{"formula": "In₃Ga₄P₂As₅", "sg": "Cm", "xc": "HSE06", "G_H [GPa]": 40.50, "VRH-averaged elastic modulus E [GPa]": 101.5, "ν_H": 0.253, "Vickers hardness H_V from an empirical formula [GPa]": 6.116, "v_L (polycrystal) [km/s]": 4.876, "speed of sound (shear waves, polycrystal) [km/s]": 2.806}
{"formula": "MnNi₃", "sg": "I4/mmm", "xc": "HSE06", "calculated electronic band gap [eV]": 0.00, "measured": "MnNi3 (ordered fcc, Pm-3m): band gap = 0 eV (metallic, no gap)"}
{"formula": "CaNb2O6", "sg": "C2/m", "case": "(010) surface, 7.6 Å film", "xc": "HSE06", "mean nearest-neighbour distance [angstrom]": 1.884, "film thickness (nucleus to nucleus) [angstrom]": 6.150, "smallest interatomic separation [angstrom]": 1.753}
{"formula": "BaAu₄As₂", "case": "(100) thin film, about 12 Å thick (on the ordered crystal's own axes), with Hg for the outermost Au", "xc": "BEEF-vdW", "remark": "doubtful", "N(E) within ~0.2 eV of E_F [states/eV per atom]": 0.456}
{"formula": "TaW₄Si₁₀", "sg": "I4/mmm", "xc": "LDA", "N(E) within ~0.4 eV of E_F [states/eV per atom]": 0.175}
{"formula": "CeSeH", "sg": "P6₃/mmc", "case": "I-for-Se substitution, 1 in 8", "xc": "SOGGA", "N(E) within ~0.4 eV of E_F [states/eV per atom]": 2.172, "spin polarization ratio near the Fermi energy [%]": 73.24, "total magnetization of the cell [μ_B]": 8.233, "maximum local spin moment [μ_B]": 0.901}
{"formula": "VGeO₄", "sg": "I4₁md", "xc": "TM", "harmonic average of the effective mass of holes over crystal directions [m_e]": 3.791, "maximum local spin moment [μ_B]": 0.975}
{"formula": "UO₂", "sg": "Fm3̄m", "case": "neutral U-site vacancy, 24-atom cell", "xc": "PBEsol", "remark": "doubtful", "N(E) within ~0.4 eV of E_F [states/eV per atom]": 1.288, "spin polarization ratio near the Fermi energy [%]": 88.04}
{"formula": "Ti₅In₄", "sg": "I4/mmm", "xc": "PBEsol", "enthalpy of formation [eV/atom]": -0.15}
{"formula": "TiVO₃", "sg": "R32", "case": "neutral Ti on the vanadium site, 40-atom cell, from the pure elements", "xc": "r2SCAN+D3(BJ)", "E_f [eV]": -0.96}
{"formula": "rock-salt UAs", "case": "Zr-for-U substitution, 1 in 16", "xc": "PBEsol", "N(E) within ~0.4 eV of E_F [states/eV per atom]": 2.677, "spin polarization ratio near the Fermi energy [%]": 70.16, "total magnetization of the cell [μ_B]": 33.07, "maximum local spin moment [μ_B]": 1.880}
{"formula": "CsKCdPbO₄", "sg": "P2/m", "xc": "mBEEF", "remark": "doubtful", "harmonic average of the effective mass of holes over crystal directions [m_e]": 1.405}
{"formula": "ZnMn3O7", "sg": "R-3", "case": "Li substituting for Zn, 1 in 4", "xc": "r2SCAN+rVV10", "remark": "not the ground state", "total magnetization of the cell [μ_B]": 35, "maximum local spin moment [μ_B]": 2.637}
{"formula": "Nb5W2", "sg": "I4/mmm", "case": "neutral Nb vacancy (site 1 of 3), 35-atom cell", "xc": "PBEsol", "N(E) within ~0.4 eV of E_F [states/eV per atom]": 0.950}
{"formula": "CaBSi", "sg": "P6̄m2", "xc": "rMS-RPBEl", "N(E) within ~0.4 eV of E_F [states/eV per atom]": 0.306}
{"formula": "IrIBr₂", "sg": "C2", "xc": "rev-vdW-DF2", "enthalpy of formation [eV/atom]": -0.48}
{"formula": "HfIrGa₅", "sg": "P4/mmm", "case": "neutral Hf self-interstitial, 28-atom cell, from the pure elements", "xc": "SevenNet-0 (machine-learned potential)", "remark": "doubtful: it relaxed to a cell whose proportions differ from the given one's by over 8%", "E_f [eV]": -0.46}
{"formula": "Gd2AgZn", "sg": "P4/mmm", "case": "(110) surface, 10.1 Å film", "xc": "r2SCAN", "remark": "doubtful: it includes the strain energy of another functional's geometry", "γ_surf [J/m²]": 1.04}
{"formula": "HfZr₃VN₅(110) surface", "sg": "I4mm", "case": "4.5 Å film", "xc": "PBEsol+DMFT", "remark": "not the ground state", "maximum dynamically screened moment of a d shell in the paramagnetic state [μ_B]": 1.843, "instantaneous d-shell moment (maximum over sites) [μ_B]": 2.403}
{"formula": "Li₈SrCaBi₄", "sg": "P2/m", "xc": "MACE-MPA-0 (machine-learned potential)", "compression modulus [GPa]": 28}
{"formula": "Zr2Ti3Si4", "sg": "P21/c", "case": "Ga substituting for Si (next to 1 Si, 5 Ti and 3 Zr), 1 in 16", "xc": "OFR2", "N(E) within ~0.4 eV of E_F [states/eV per atom]": 0.650}
{"formula": "MnCo2Si", "sg": "P4/mmm", "case": "As substituting for Si, 1 in 8", "xc": "PBEsol+DMFT", "maximum dynamically screened moment of a d shell in the paramagnetic state [μ_B]": 3.326, "instantaneous d-shell moment (maximum over sites) [μ_B]": 3.519}
{"formula": "Y₃Zn₂Al₃", "sg": "Cmcm", "xc": "HSE06", "N(E) within ~0.4 eV of E_F [states/eV per atom]": 0.538}
{"formula": "SrMg₅Zn₂", "sg": "Immm", "case": "In-for-Mg substitution (10-fold site), 1 in 15", "xc": "PBEsol", "substitution energy E_sub [eV]": -0.43}
{"formula": "MoCo₂", "case": "(001) thin film, about 8 Å thick ({0001} on the underlying hexagonal axes), with Al for the outermost Co", "xc": "HSE06", "N(E) within ~0.2 eV of E_F [states/eV per atom]": 0.369, "spin polarization ratio near the Fermi energy [%]": -4.06, "maximum local spin moment [μ_B]": 1.918}
{"formula": "MgYAl", "case": "(10-10) film, about 9 Å thick, with Lu for the outermost Y", "xc": "mBEEF", "workfunction [eV]": 3.89}
{"formula": "W₂MoSiC₄", "sg": "P3m1", "case": "B-for-C substitution (next to 3 Mo and 1 W), 1 in 16", "xc": "HSE06", "N(E) within ~0.4 eV of E_F [states/eV per atom]": 0.348}
{"formula": "Mn₂PdAu₃", "sg": "Cmmm", "xc": "r2SCAN", "N(E) within ~0.4 eV of E_F [states/eV per atom]": 0.372, "maximum local spin moment [μ_B]": 4.379}
{"formula": "YCuO₃(100) surface", "sg": "Pnma", "case": "12.4 Å film", "xc": "PBEsol+U", "electron affinity χ [eV]": 5.53}
{"formula": "Pt₅Au(110) surface", "sg": "P4/mmm", "case": "3.9 Å film", "xc": "HISS", "remark": "doubtful: it includes the strain energy of another functional's geometry", "γ_surf [J/m²]": 1.98}
{"formula": "CaYPd₆", "sg": "P6̄m2", "case": "neutral Pd-site vacancy (site 2 of 2), 24-atom cell", "xc": "r2SCAN", "N(E) within ~0.4 eV of E_F [states/eV per atom]": 0.542}
{"formula": "Nb₂FeB₂", "sg": "P4/mbm", "xc": "r2SCAN", "remark": "doubtful", "cell volume per atom [A^3/atom]": 11.4}